Computed values

With DFT-PBEsol, we obtain for Li4OI2 (I4/mmm, #139) (remark: doubtful) a hole mass (harmonic mean over directions) of 1.065 m_e.

With OFR2, we obtain for ZnCdMgTe2Se (C2, #5) a hole mass (harmonic mean over directions) of 0.313 m_e and an energy of mixing from MgCdZnSe3 and MgCdZnTe3 in the Imm2 structure of 16.15 meV/atom.

With MS0, we obtain for LiRb3Cs2F6 (C2, #5) (remark: doubtful) a hole mass (harmonic mean over directions) of 4.100 m_e.

With DFT (r2SCAN), we obtain for Li2Cs3Br5 (Imm2, #44) a hole mass (harmonic mean over directions) of 1.179 m_e.

With hybrid DFT (HSE06), we obtain for CoGa2Se4 (I-42m) (remark: doubtful) a hole mass (harmonic mean over directions) of 0.853 m_e.

Calculations on PtSn2S6 (P-3m1, #164) with rev-vdW-DF2 yield a hole mass (harmonic mean over directions) of 1.264 m_e, a shear modulus (Hill average) of 26.67 GPa, a Young's modulus (Hill average) of 66.15 GPa, an elastic constant C11 of 148.3 GPa and an elastic constant C12 of 41.11 GPa.

Calculations on Ba3Pb3Sr2Ta4O18 (P-6) with r2SCAN+rVV10 yield a hole mass (harmonic mean over directions) of 5.143 m_e and an energy of mixing from Ba3SrTa2O9 and Pb3SrTa2O9 in the P63/m structure of 5.673 meV/atom.

With TASK, we obtain for Ga2Y2BN5 (Imm2) (remark: doubtful) a hole mass (harmonic mean over directions) of 0.961 m_e.

With MS1, we obtain for Al5P3AsSb (R3m, #160) a hole mass (harmonic mean over directions) of 0.301 m_e.

With PBEsol+D3, we obtain for MgRbAs (P4/nmm, #129) a hole mass (harmonic mean over directions) of 0.590 m_e.

With r2SCAN+D3(BJ)-ATM, we obtain for Mg2ZnCdSn2O8 (Imm2) (remark: doubtful) a hole mass (harmonic mean over directions) of 1.832 m_e.

With optB88-vdW, we obtain for ZnAgLiSiSe3Te (P1, #1) (remark: doubtful) a hole mass (harmonic mean over directions) of 0.683 m_e.

With DFT (LDA), we obtain for NbInTlCsTe4 (I222, #23) (remark: doubtful) a hole mass (harmonic mean over directions) of 0.516 m_e.

With HLE17, we obtain for AlAg2AsS4 (P1, #1) a hole mass (harmonic mean over directions) of 1.544 m_e.

With BEEF-vdW, we obtain for CdMg3O4 (P-6m2, #187) a hole mass (harmonic mean over directions) of 1.066 m_e, a shear modulus (Hill average) of 41.91 GPa, a Young's modulus (Hill average) of 111.9 GPa, an elastic constant C11 of 156.0 GPa and an elastic constant C12 of 112.5 GPa.

With DFT (LDA), we obtain for Zn3Mg3S5Se (P3m1, #156) a hole mass (harmonic mean over directions) of 0.403 m_e.